thermal ALD of TiN on N/Ti-terminated TiN(100) from Ti(CH3)2Cp2, then H2, then NH3, doses: 10 Pa for 2 s then 100 Pa for 10 s then 100 Pa for 10 s, with 5 s purges by a mean-field microkinetic model on optB88-vdW//rev-vdW-DF2 (worse than guessing on published processes) (remark: this model missed its lab check; the model lacks some of a nitride's states, so a lack of growth may be false; the model has no sink for the precursor's carbon, so any that stays limits growth; no growth of TiN, with solid C favoured; that may be false, as this functional puts deposition too far uphill) => net growth per cycle (GPC) of N at 200 °C 0.018 atoms/nm², net growth per cycle (GPC) of Ti at 200 °C 0.018 atoms/nm²
thermal ALD of TaN on N-terminated ε-TaN(10-11) from Ta(CH3)3Cl2, then NH3, then H2, doses: 10 Pa for 2 s then 100 Pa for 10 s then 100 Pa for 10 s, with 5 s purges by a mean-field microkinetic model on optB88-vdW//rev-vdW-DF2 (worse than guessing on published processes) (remark: this model missed its lab check; the model lacks some of a nitride's states, so a lack of growth may be false; growth from the precursor alone may be false; the model has no sink for the precursor's carbon, so any that stays limits growth; no growth of TaN; that may be false, as this functional puts deposition too far uphill) => net growth per cycle (GPC) of N at 200 °C 0.021 atoms/nm², net growth per cycle (GPC) of Ta at 200 °C 0.012 atoms/nm²